ZrTiSe₂ [#187]; r2SCAN meta-GGA; compression modulus: 123 GPa
Hg₂IBr₃ [#26]; r2SCAN+rVV10; compression modulus: 11 GPa
MnGa₂ [#123]; r2SCAN meta-GGA; compression modulus: 77 GPa
CrReB [#46]; r2SCAN meta-GGA; compression modulus: 285 GPa
Zr₂Pt₂BeSi [#26]; r2SCAN meta-GGA; compression modulus: 184 GPa
Zr3O4S2 [I4/mmm]; r2SCAN meta-GGA; compression modulus: 199 GPa
dolomite-type BaSn(BO₃)₂; r2SCAN+rVV10; compression modulus: 111 GPa
La₃Ir₉Pb₂B₄ [#12], nonmagnetic calculation; r2SCAN meta-GGA; compression modulus: 170 GPa
cubic K₃Sb [#225]; r2SCAN+rVV10; compression modulus: 16 GPa
Ba₂GeAs₂ [#14]; r2SCAN+rVV10; compression modulus: 39 GPa
CeB₄C₂ [#139]; r2SCAN meta-GGA; compression modulus: 225 GPa
Li₂CuScO₄ [#119]; r2SCAN meta-GGA; compression modulus: 138 GPa
Na5AuBi2 [Pmm2]; r2SCAN+rVV10; compression modulus: 17 GPa
Rb₃AuPb₄ [#59]; r2SCAN+rVV10; compression modulus: 16 GPa
Cs₂Nb₃O₅Cl₇ [#15]; r2SCAN+rVV10; compression modulus: 35 GPa
Ti2AsO [P63/mmc]; DFT (PBE); compression modulus: 161 GPa
RbGdO2 [R-3m]; DFT (PBE); compression modulus: 74 GPa
CaNi₂Ge [#194]; r2SCAN meta-GGA; compression modulus: 83 GPa
CaCuSi [#194]; r2SCAN meta-GGA; compression modulus: 69 GPa
half-Heusler ScPtSb [F-43m]; r2SCAN meta-GGA; compression modulus: 124 GPa
NbO [#221]; DFT (PBE); compression modulus: 244 GPa
Gd₃Zr₂B₁₀ [#191]; DFT (PBE); compression modulus: 184 GPa
SrTb₂Mg₂ [#139]; DFT (PBE); compression modulus: 30 GPa
Ni₆Ge₂As [#189], nonmagnetic calculation; r2SCAN meta-GGA; compression modulus: 175 GPa
CaMnTc₂O₆ [#146]; r2SCAN meta-GGA; compression modulus: 192 GPa
GdPd₂Pb [#225]; r2SCAN meta-GGA; compression modulus: 103 GPa
BaS₃ [#113]; r2SCAN+rVV10; compression modulus: 42 GPa
Tl2Ag2ICl3 [Fmm2]; r2SCAN+rVV10; compression modulus: 29 GPa
AgSbTe₂ [#166]; r2SCAN+rVV10; compression modulus: 57 GPa; vs measured: AgSbTe2 (Fm-3m): bulk modulus = 45 GPa
LiB3 [R-3m]; r2SCAN meta-GGA; compression modulus: 129 GPa
Cr3Ge [Pm-3n], no spin; r2SCAN meta-GGA; compression modulus: 252 GPa
V₆Ge₂C [#12]; r2SCAN meta-GGA; compression modulus: 201 GPa